DFT results

Pt5Ag in P4/mmm, (110) surface, 7.8 Å film by PBEsol => γ_surf 2.07 J/m^2
In4Ga3N7 in #160, neutral nitrogen-site vacancy (site 5 of 7), 42-atom host supercell by r2SCAN+rVV10 (remark: doubtful: the moment doesn't fit the electron count, so bands are partly filled on this k-mesh) => total spin magnetic moment of the cell 0.769 Bohr magnetons, maximum spin magnetic moment on a single atom 0.050 Bohr magnetons
MnNi5 in #189 by r2SCAN => net spin moment 1.17 Bohr magnetons per atom
ScAu4 in #87 by PBEsol => mean atomic volume 17.2 Å^3/atom